DFT results

orthorhombic RuB2, (100) slab, 7.1 Å thick | PBEsol | E_surf: 2.95 J/m2
orthorhombic AlInGaPSb2 (C222_1), (110) slab, 5.7 Å thick | PBEsol | E_surf: 0.57 J/m2
orthorhombic RhWO2S2 (Cmmm), (010) slab, 16.0 Å thick | PET-MAD-S 1.6 (machine-learned potential) | E_surf: 1.10 J/m2
Ti2AlC MAX phase, (10-10) slab, 13.3 Å thick | PBE | E_surf: 2.58 J/m2